First-principles data

| formula | symmetry | system | expt. | functional | theoretical band gap Eg [eV] |
|---|---|---|---|---|---|
| orthorhombic Hf3InP | No. 63 | - | - | r2SCAN | 0.00 |
| monoclinic AgCu4Ir3 | No. 8 | -0.5% (001) biaxial strain | - | GAM | 0.00 |
| Cs2Cu2Cd2Se3S | Cm | +1.5% uniaxial strain along [100] | - | HSE06 | 2.82 |
| AgHg2ScSe2S2 | P1 | - | - | HSE06 | 1.70 |
| trigonal Al2Co3Cu | No. 156 | under 6 GPa | - | PBEsol | 0.00 |
| c-trizirconium tetranitride | - | - | band gap = 1.6 eV (cubic Th3P4 type, direct; spectroscopy combined with theory, soft X-ray spectroscopy) | PBEsol | 0.77 |
| triclinic C16H4Cl4N4 | No. 2 | under 1.5 GPa | - | HSE12s | 2.23 |
| ZrVS2Se2 | P-6m2 | on the lattice of MoVS2Se2 | - | HSE06+D3(BJ) | 0.00 |
| InGa2Al3N6 | Amm2 | - | - | WC | 1.59 |
| orthorhombic SeTeZr | No. 24 | - | - | HSE06 | 1.73 |
| tetragonal AuH3K | No. 139 | - | - | WC | 1.02 |
| tetragonal AsBiOS2 | No. 129 | keeping the BiSbOS2 lattice | - | r2SCAN+D3(BJ) | 0.68 |
| orthorhombic BiPd5 | No. 67 | [100] axis strained by +2.25%, remaining dimensions unchanged | - | HSE06 | 0.00 |
| monoclinic BaClTe | No. 12 | - | - | PBEsol | 1.47 |
| C14H10In2Cl4O4 | P-1 | on the lattice of C14H10Al2Cl4O4 | - | DD-RSH-CAM+SOC | 5.68 |
| rhombohedral Al5GaInSb7 | No. 160 | - | - | GW (G0W0@r2SCAN) | 1.19 |